Computed values

HSE06 run on RuIrO4 (space group I4_1md, No. 109) finished: largest absolute integrated magnetization in any Ru atomic sphere = 1.01 Bohr magnetons, largest absolute integrated magnetization in any Ir atomic sphere = 0.38 Bohr magnetons
r2SCAN run on Ba2Zn3In4Ge (space group P-4m2) finished: density of states at the Fermi energy = 0.33 per eV per atom
r2SCAN run on BaRh2In2 (space group Fddd, No. 70) finished: color coordinate L* = 77, CIE 1976 a* coordinate = 0.00, b* value = 3, chroma C* = 3
r2SCAN run on CaNiGe (space group C2/m, No. 12) finished: volume = 19.9 Å3/atom
r2SCAN+rVV10 run on FrRuCl6 (space group R-3m) finished: mn* parallel to the (001) plane = 1.6 m_0, me* along c = 2.8 m_0
r2SCAN run on Ca2Pt4Si3Sb (space group P-4m2) finished: single-crystal elastic constant C11 = 168 GPa, single-crystal elastic constant C12 = 83.2 GPa, single-crystal elastic constant C13 = 118 GPa, single-crystal elastic constant C33 = 185 GPa, single-crystal elastic constant C44 = 37.6 GPa, single-crystal elastic constant C66 = 15.8 GPa
HSE06 run on ordered Rb0.5K0.5SnAs (space group P3m1, No. 156) finished: calculated electronic band gap = 0.84 eV
r2SCAN+rVV10 run on HfBr2Cl6 (space group C2/c) finished: Hf 5d orbital occupancy per atom = 2.4, Br 4p orbital occupancy per atom = 4.9, normalized first moment of the occupied Br 4p projected density of states about the VBM = -1.94 eV, Cl 3p orbital occupancy per atom = 5.3, normalized first moment of the occupied Cl 3p projected density of states about the VBM = -2.86 eV
r2SCAN+U+rVV10 run on Cs3RbMn2Cl8 (space group P-3m1) finished: mn* parallel to the (001) plane = 0.51 m_0, me* along c = 0.57 m_0
r2SCAN run on Mg4Pd15Te (space group P4/mmm, No. 123) finished: Pd 4d orbital occupancy per atom = 9.4, centroid of the occupied Pd 4d PDOS (EF = 0) = -2.60 eV, Te 5s orbital occupancy per atom = 1.8, centroid of the occupied Te 5s PDOS (EF = 0) = -12.33 eV, Te 5p orbital occupancy per atom = 3.8, centroid of the occupied Te 5p PDOS (EF = 0) = -5.48 eV
r2SCAN+U+rVV10 shifted to the HSE06 gap run on Sr2VCl6 (space group P21/c) finished: photon energy at which the direct absorption coefficient reaches 1 μm⁻¹ = 4.69 eV, calculated absorption threshold measured from the band-gap energy = 0.28 eV, photon energy at which the direct absorption coefficient reaches 10 μm⁻¹ = 6.99 eV, 589 nm absorption coefficient due to k-conserving transitions = 0.00 per μm, photovoltaic efficiency limit of a 0.5 μm film from direct optical transitions = 0.0 %
r2SCAN run on HfTaB4 (space group P6/mmm, No. 191) finished: unscreened free-carrier plasma energy ħω_p = 7.43 eV, minimum unscreened plasma energy over polarizations = 7.09 eV, lowest bulk plasmon energy = 23.06 eV, localized surface plasmon resonance quality factor −ε1/ε2 at 633 nm = 0.45, solar absorptivity of the opaque material = 34 %, visible light transmittance of a 10 nm film = 30 %
r2SCAN run on CaCr4C4 (space group I4/m, No. 87) finished: volume = 10.8 Å3/atom
r2SCAN run on FeRuIrSi (space group F-43m, No. 216) finished: R at λ = 450 nm = 53 %, R at λ = 550 nm = 54 %, R at λ = 633 nm = 51 %, R at λ = 650 nm = 50 %
r2SCAN run on Mg6Zn5Ga (space group Cmmm, No. 65) finished: mean atoms-in-molecules (AIM) charge on Mg = 1.54 e, mean atoms-in-molecules (AIM) charge on Zn = -1.51 e, mean atoms-in-molecules (AIM) charge on Ga = -1.73 e
r2SCAN+rVV10 run on LiBi2Cl7 (space group P-1, No. 2) finished: mh* (3° from b) = 0.80 m_0, hole effective mass at 3 degrees from the direction perpendicular to the ab plane = 5.2 m_0, valence-band hole effective mass at an angle of 17° to a = 12 m_0
r2SCAN run on Y7Zn (space group P4/mmm, No. 123) finished: shear modulus G = 27.8 GPa, Young's modulus = 68.4 GPa, lateral contraction ratio ν = 0.23, mass density = 4.64 g/cm3, incompressibility K = 42.6 GPa, universal anisotropic index = 0.82
r2SCAN run on Er3AlC (space group Pm-3m) (remark: metallic, and in good metals electrons carry most of the heat) finished: Pugh's ratio B/G = 1.20, longitudinal sound velocity vL = 4.85 km s⁻¹, speed of sound (transverse waves) = 3.05 km s⁻¹, average elastic wave velocity vm = 3.36 km s⁻¹, θ_Debye = 356 K, κph,min = 0.77 W/(m·K)
r2SCAN run on MoNi3P2 (space group Pmc21) finished: color coordinate L* = 76, CIE 1976 a* coordinate = 1, b* value = 1, chroma C* = 2
HSE06 run on PbCd(CO3)2 (space group R-3, No. 148) finished: calculated direct band gap = 5.38 eV, calculated band-gap energy (incl. SOC) = 4.77 eV, calculated minimum direct band gap with spin-orbit coupling = 4.99 eV
r2SCAN run on Ba2PtAg3Sn4 (space group P-4m2, No. 115), 119Sn Mössbauer spectroscopy finished: site-averaged isomer shift δIS (CaSnO3 or SnO2 reference) = 2.06 mm/s
r2SCAN run on Ag2PHSe4 (space group P1, No. 1) finished: formation energy per atom = -0.12 eV per atom
r2SCAN run on TlCuF4 (space group I4/mcm, No. 140) finished: volume = 13.7 Å3/atom
r2SCAN run on BaAlSn (space group P-6m2, No. 187) finished: interband part of Im ε(ω) at a photon energy of 0.5 eV = 0.82, interband part of Im ε(ω) at a photon energy of 0.75 eV = 4.3, interband part of Im ε(ω) at a photon energy of 1 eV = 18, interband part of Im ε(ω) at a photon energy of 1.25 eV = 7.5, interband part of Im ε(ω) at a photon energy of 1.5 eV = 9.1, interband part of Im ε(ω) at a photon energy of 2 eV = 17